DFT results

ordered Cd0.25Hg0.25Zn0.5S (space group Cm), (010)-oriented surface, 3.9 Å slab
functional: DFT-r2SCAN
electron affinity: 3.59 eV